{"compound": "FeLi2F5", "space_group": "C2/c", "method": "PBE+U", "E_f [eV/atom]": -2.94}
{"compound": "SnS2O6", "space_group": "Pa-3", "method": "DFT (PBE)", "E_f [eV/atom]": -1.21}
{"compound": "CdSnSSe", "space_group": "R3m", "method": "rSCAN", "remark": "doubtful: it includes the strain energy of another functional's geometry", "E_f [eV/atom]": -0.52}
{"compound": "cubic PTO", "space_group": "Pm-3m", "system": "initial space group: Pm-3m", "method": "r2SCAN meta-GGA", "E_f [eV/atom]": -2.56, "experiment": "PbTiO3 (distorted CaTiO3 type, P4mm): formation enthalpy = -286.5 kcal/mol (298 K)"}
{"compound": "Cd5STe4", "space_group": "I4/mmm", "method": "DFT (PBE)", "E_f [eV/atom]": -0.29}
{"compound": "CuCoLa2Sb4", "space_group": "P-4m2", "method": "DFT-LDA", "remark": "doubtful: it includes the strain energy of another functional's geometry", "E_f [eV/atom]": -0.68}
{"compound": "TiHfPb2O6", "space_group": "P4/mmm", "method": "DFT (PBEsol)", "E_f [eV/atom]": -2.51}
{"compound": "Cu2Ni2Ru", "space_group": "I4/mmm", "method": "DFT (PBE)", "remark": "doubtful: it includes the strain energy of another functional's geometry", "E_f [eV/atom]": 0.19}